With r2SCAN meta-GGA, we obtain for trigonal intermetallic NbW (space group P3m1) an electronic density of states near the Fermi level (within about 0.2 eV) of 0.803 states/eV per atom.

With WC, we obtain for cubic intermetallic LiMg₂Pd (space group Fm3̄m) a volume per atom of 16.7 A^3/atom.

With DFT (PBEsol), we obtain for ScNbNi2 (space group Pm) (+1.2% uniaxial strain along [100]) a unit cell dimension a of 3.026 Å, a lattice constant b of 4.078 Å, a lattice parameter c of 5.024 Å, a mass density of 7.161 g/cm^3, a mean nearest-neighbour (NN) spacing of 2.588 Å and a shortest bond length from Sc to its first coordination sphere of 2.588 Å.

With DFT-LDA, we obtain for trigonal intermetallic Ru₂PtNi (space group P3m1) (remark: doubtful: the k-mesh, or the interpolation on it, may be too coarse) an electronic density of states near the Fermi level (within about 0.2 eV) of 1.275 states/eV per atom.

With DFT (PBEsol), we obtain for rhombohedral LaFeO₃ (lanthanum iron oxide) (space group R3̄c) (under an applied pressure of 8 GPa) a unit cell dimension a of 5.361 Å, a lattice parameter c of 12.92 Å, a mass density of 7.521 g/cm^3, a mean nearest-neighbour (NN) spacing of 2.009 Å, a shortest bond length from O to its first coordination sphere of 1.900 Å and a longest O–neighbour distance in the first coordination sphere of 1.900 Å. Measurements on LaFeO3 (orthorhombic, Pnma) at ambient pressure find a density of 6.63 g/cm³.

With LDA+SOC, we obtain for monoclinic ordered SnS₁.₅Se₀.₅ (space group P2₁/m) (remark: doubtful: it includes the strain energy of another functional's geometry) a ΔH_f of -0.47 eV per atom.

Calculations on Sn2OF2 (space group C2/m) (+1% biaxial strain in the (001) plane) with rev-vdW-DF2 yield a strain energy of 0.005 meV/atom and a mean in-plane stress (negative in compression) of 0.311 GPa.

With r2SCAN meta-GGA, we obtain for trigonal yttrium aluminum nitride (Y₃AlN₄) (space group P3m1) a calculated band gap of 2.03 eV.

With DFT (PBEsol), we obtain for TaWC2 (space group R-3m) a volume per atom of 10.6 A^3/atom.

With DFT (PBE), we obtain for orthorhombic lanthanum yttrium aluminum oxide (La₂YAl₃O₉) (space group Cmmm) ((001)-plane biaxial strain: +1.2%) a longest La–neighbour distance in the first coordination sphere of 2.785 Å and an out-of-plane strain ε_⊥ for the (001) orientation of -0.848 %.

With DFT-LDA, we obtain for hexagonal niobium molybdenum sulfide (NbMo₃S₈) (space group P6̄m2) (remark: doubtful: it includes the strain energy of another functional's geometry) a ΔH_f of -1.12 eV per atom.

With SCAN, we obtain for an atomically thin sheet of BP (boron monophosphide) an ionisation energy of 5.29 eV.

Calculations on monoclinic Mo₃ReS₄Se₄ (space group Pm) ((001) plane strained biaxially by +2.4%, remaining dimensions unchanged) with r2SCAN+D3(BJ) yield an electronic density of states near the Fermi level (within about 0.4 eV) of 0.260 states/eV per atom, a strain energy of 12.11 meV/atom and a mean in-plane stress (negative in compression) of 4.160 GPa.

With DFT (PBE), we obtain for rhombohedral intermetallic Mg₅Au (space group R32) an electronic density of states near the Fermi level (within about 0.2 eV) of 0.309 states/eV per atom.

Calculations on SrV4O11 (space group R-3m) with r2SCAN meta-GGA yield a net spin moment of 0.00 μB per atom.

Calculations on NiPt (space group R-3m) with DFT (PBEsol) yield a unit cell dimension a of 2.679 Å, a lattice parameter c of 12.55 Å, a mass density of 16.20 g/cm^3, a mean nearest-neighbour (NN) spacing of 2.602 Å, a shortest bond length from Ni to its first coordination sphere of 2.602 Å and a longest Ni–neighbour distance in the first coordination sphere of 2.679 Å.

With MACE-MPA-0 (machine-learned potential), we obtain for rhombohedral zinc hafnium tin oxide (Zn₂HfSnO₆) (space group R3) a Voigt–Reuss–Hill shear modulus of 78.88 GPa, an E_VRH of 197.1 GPa, a C11 of 277.2 GPa, a C12 of 107.5 GPa, a C13 of 70.36 GPa and a C33 of 173.9 GPa.

Calculations on orthorhombic thallium monoiodide with r2SCAN+rVV10 yield a total energy with respect to the CsCl structure type of -9.40 meV/atom.

Calculations on monoclinic HgMnSSe (space group Cm) ((001)-plane biaxial strain: +4.5%) with DFT-LDA yield a net spin moment of 0.00 μB per atom.

With DFT (PBEsol), we obtain for monoclinic tantalum niobium oxide (TaNbO₅) (space group Pm) (+2% [100] uniaxial strain) a longest Ta–neighbour distance in the first coordination sphere of 2.138 Å and an average strain perpendicular to the loading direction of -0.620 %.

With MACE-MPA-0 (machine-learned potential), we obtain for rhombohedral silver lithium tantalum oxide (AgLiTa₂O₆) (space group R3) a Voigt–Reuss–Hill shear modulus of 64.77 GPa, an E_VRH of 163.0 GPa, a C11 of 208.7 GPa, a C12 of 61.04 GPa, a C13 of 68.91 GPa and a C33 of 197.0 GPa.

With DFT (PBEsol), we obtain for orthorhombic barium calcium zirconium oxide (BaCaZr₂O₆) (space group Amm2) (with the lattice vectors of BaCaTi₂O₆) a calculated minimum direct energy gap of 3.550 eV.

With PBE+D3(BJ), we obtain for trigonal CuInP₂Se₆ (copper indium phosphorus selenide) (space group P3̄1c) ((0001)-plane biaxial strain: +1.5%) a strain energy of 3.571 meV/atom and a mean in-plane stress (negative in compression) of 1.669 GPa.

With EAM (force field), we obtain for monoclinic intermetallic NiCu (space group C2/m) (+2.4% shear, axes [001] and [010]) a strain energy of 1.617 meV/atom and a stress in shear of 1.878 GPa.

With DFT (PBE), we obtain for Cu2BaGeO4 (space group P-3m1) a mass density of 4.763 g/cm^3, a mean nearest-neighbour (NN) spacing of 1.939 Å, a unit cell dimension a of 3.691 Å and a lattice parameter c of 11.85 Å.

With DFT (PBEsol), we obtain for tetragonal tin strontium titanium oxide (SnSrTi₂O₆) (space group P4mm) a calculated band gap of 1.18 eV.

With CHGNet 0.3.0+D3(BJ) (machine-learned potential), we obtain for anatase titanium(IV) oxide (space group I4₁/amd) ((001)-plane biaxial strain: +3%) a strain energy of 15.66 meV/atom and a mean in-plane stress (negative in compression) of 7.287 GPa.

With DFT (PBEsol), we obtain for orthorhombic ordered Ge₀.₅Si₀.₅O₂ (space group Cmmm) (+2.4% [001] uniaxial strain) a volume per atom of 8.7 A^3/atom.

With HSE06@PBE, we obtain for rhombohedral lead zirconium tin oxide (Pb₂ZrSnO₆) (space group R3m) (-0.75% [0001] uniaxial strain) a calculated minimum direct energy gap of 4.508 eV.

With GW (G0W0@PBE), we obtain for GaN (gallium mononitride) (under an applied pressure of 2.5 GPa) a calculated band gap of 2.95 eV. Measurements on GaN (2H, P63mc) at ambient pressure find a band gap of 3.4 eV.

Calculations on orthorhombic Sb₂V₂P₃Cl₃ (space group Pmm2) with DFT (PBEsol) yield an electronic density of states near the Fermi level (within about 0.2 eV) of 0.669 states/eV per atom, a spin polarisation near the Fermi level of 39.90 % and a highest spin moment of any atom of 1.713 μ_B.

Calculations on trigonal magnesium copper zinc oxide (Mg₃CuZn₂O₆) (space group P3m1) with MACE-MPA-0 (machine-learned potential) yield a bulk modulus of 126 GPa.